Simulation summary

According to HSE06 on r2SCAN+rVV10 geometries, Al-doped polar orthorhombic ZrO$_{2}$ (Pca2₁) with Al on 6.25% of cation sites and charge-compensating vacancies on 1.56% of O sites ((111) film at +1% biaxial strain, one quasi-random Zr30Al2O63 cell, lowest unconstrained path found for polarization reversal in 32 formula units) (remark: not checked against measurements) has a ferroelectric switching energy barrier of 22.9 meV per formula unit.